Simulation summary

Within ωB97X-D3(BJ), gaseous MoCl3(OtBu)⁺ (doublet, cation of: (tert-butoxo)trichloromolybdenum) is found to have a shortest centre–ligand Mo–Cl bond distance of 2.176 Å, a max. central atom-ligand distance d(Mo-Cl) of 2.189 Å, a R_Mo–O of 1.732 Å, a smallest angle between two Mo–Cl bonds at the same Mo atom of 102 °, a largest angle subtended at Mo by two Cl atoms of 110 ° and a Cl-Mo-O bond angle (min.) of 106 °.
Within PBE0-D3(BJ), gaseous MoCl5(NH2Me) is found to have a min. d(Mo-Cl) (central atom–ligand) of 2.216 Å, a r_max(Mo–Cl), central atom to ligand of 2.306 Å, a Mo-L bond length (L bound through N) of 2.295 Å, an intrinsic atomic orbital partial charge on the central molybdenum of 1.25 e and a Q_Bader of the central Mo of 2.16 e.
gaseous MoCl4(PMe3)2⁺ (doublet, cation of: tetrachlorobis(trimethylphosphine)molybdenum) was studied in ωB97X-D3(BJ), where its shortest centre–ligand Mo–Cl bond distance equals 2.272 Å, its max. central atom-ligand distance d(Mo-Cl) equals 2.293 Å, its centre-to-ligand Mo–P distance equals 2.500 Å, its smallest angle between two Mo–Cl bonds at the same Mo atom equals 82 °, its largest angle subtended at Mo by two Cl atoms equals 138 ° and its Cl-Mo-P bond angle (min.) equals 78 °.
Within ωB97X-D3(BJ), gaseous MoCl5(OH)⁻ (doublet, anion of: pentachloro(hydroxo)molybdenum) is found to have a shortest centre–ligand Mo–Cl bond distance of 2.299 Å, a max. central atom-ligand distance d(Mo-Cl) of 2.458 Å, a R_Mo–O of 1.828 Å, a smallest angle between two Mo–Cl bonds at the same Mo atom of 83 °, a largest angle subtended at Mo by two Cl atoms of 176 ° and a Cl-Mo-O bond angle (min.) of 78 °.
gaseous MoCl3Br2⁺ (singlet, cation of: dibromotrichloromolybdenum) was studied in ωB97X-D3(BJ) (remark: a ground state's spin is unsure), where its shortest centre–ligand Mo–Cl bond distance equals 2.203 Å, its max. central atom-ligand distance d(Mo-Cl) equals 2.216 Å, its shortest centre–ligand Mo–Br bond distance equals 2.276 Å, its max. central atom-ligand distance d(Mo-Br) equals 2.351 Å, its bond angle ∠(Br–Mo–Br) equals 111 ° and its Br-Mo-Cl bond angle (min.) equals 86 °.
Within ωB97X-D3(BJ), gaseous MoCl3(NEt2) (name: trichloro(diethylamido)molybdenum) is found to have a shortest centre–ligand Mo–Cl bond distance of 2.266 Å, a max. central atom-ligand distance d(Mo-Cl) of 2.277 Å, a R_Mo–N of 1.864 Å, a smallest angle between two Mo–Cl bonds at the same Mo atom of 99 °, a largest angle subtended at Mo by two Cl atoms of 125 ° and a Cl-Mo-N bond angle (min.) of 101 °.
gaseous MoCl4(OEt) (name: tetrachloro(ethoxo)molybdenum) was studied in ωB97X-D3(BJ), where its shortest centre–ligand Mo–Cl bond distance equals 2.244 Å, its max. central atom-ligand distance d(Mo-Cl) equals 2.316 Å, its R_Mo–O equals 1.762 Å, its smallest angle between two Mo–Cl bonds at the same Mo atom equals 87 °, its largest angle subtended at Mo by two Cl atoms equals 172 ° and its Cl-Mo-O bond angle (min.) equals 91 °.
Within PBE0-D3(BJ), gaseous MoCl5(py) (py: pyridine) is found to have a min. d(Mo-Cl) (central atom–ligand) of 2.251 Å, a r_max(Mo–Cl), central atom to ligand of 2.319 Å, a Mo-L bond length (L bound through N) of 2.295 Å, an intrinsic atomic orbital partial charge on the central molybdenum of 1.25 e and a Q_Bader of the central Mo of 2.18 e.
gaseous MoCl5(CO) was studied in PBE0-D3(BJ), where its min. d(Mo-Cl) (central atom–ligand) equals 2.203 Å, its r_max(Mo–Cl), central atom to ligand equals 2.300 Å, its Mo-L bond length (L bound through C) equals 2.254 Å, its intrinsic atomic orbital partial charge on the central molybdenum equals 1.17 e and its Q_Bader of the central Mo equals 2.12 e.
gaseous MoCl4(OEt)⁺ (singlet, cation of: tetrachloro(ethoxo)molybdenum) was studied in ωB97X-D3(BJ) (remark: the ion is at best metastable), where its shortest centre–ligand Mo–Cl bond distance equals 2.170 Å, its max. central atom-ligand distance d(Mo-Cl) equals 2.234 Å, its R_Mo–O equals 1.765 Å, its smallest angle between two Mo–Cl bonds at the same Mo atom equals 85 °, its largest angle subtended at Mo by two Cl atoms equals 124 ° and its Cl-Mo-O bond angle (min.) equals 84 °.
gaseous MoCl5 (name: molybdenum pentachloride) was studied in ωB97X-D3(BJ), where its shortest centre–ligand Mo–Cl bond distance equals 2.187 Å, its max. central atom-ligand distance d(Mo-Cl) equals 2.279 Å, its smallest angle between two Mo–Cl bonds at the same Mo atom equals 88 ° and its largest angle subtended at Mo by two Cl atoms equals 170 °.
gaseous MoCl2(PMe3) (name: dichloro(trimethylphosphine)molybdenum) was studied in ωB97X-D3(BJ), where its shortest centre–ligand Mo–Cl bond distance equals 2.354 Å, its max. central atom-ligand distance d(Mo-Cl) equals 2.367 Å, its R_Mo–P equals 2.415 Å, its bond angle ∠(Cl–Mo–Cl) equals 167 °, its Cl-Mo-P bond angle (min.) equals 91 ° and its largest ∠Cl–Mo–P equals 102 °.
gaseous MoCl5(AsH3)⁻ (triplet, anion of: (arsine)pentachloromolybdenum) was studied in ωB97X-D3(BJ), where its shortest centre–ligand Mo–Cl bond distance equals 2.287 Å, its max. central atom-ligand distance d(Mo-Cl) equals 2.391 Å, its R_Mo–As equals 2.613 Å, its As-Mo-Cl bond angle (min.) equals 75 °, its largest ∠As–Mo–Cl equals 175 ° and its smallest angle between two Mo–Cl bonds at the same Mo atom equals 88 °.
Within ωB97X-D3(BJ), gaseous MoCl4(OtBu)⁻ (triplet, anion of: (tert-butoxo)tetrachloromolybdenum) is found to have a shortest centre–ligand Mo–Cl bond distance of 2.297 Å, a max. central atom-ligand distance d(Mo-Cl) of 2.418 Å, a R_Mo–O of 1.839 Å, a smallest angle between two Mo–Cl bonds at the same Mo atom of 88 °, a largest angle subtended at Mo by two Cl atoms of 174 ° and a Cl-Mo-O bond angle (min.) of 90 °.
Within ωB97X-D3(BJ), gaseous MoCl2(PMe3)2⁻ (doublet, anion of: dichlorobis(trimethylphosphine)molybdenum) (remark: a ground state's spin is unsure) is found to have a shortest centre–ligand Mo–Cl bond distance of 2.408 Å, a max. central atom-ligand distance d(Mo-Cl) of 2.454 Å, a shortest centre–ligand Mo–P bond distance of 2.242 Å, a max. central atom-ligand distance d(Mo-P) of 2.284 Å, a bond angle ∠(Cl–Mo–Cl) of 139 ° and a Cl-Mo-P bond angle (min.) of 89 °.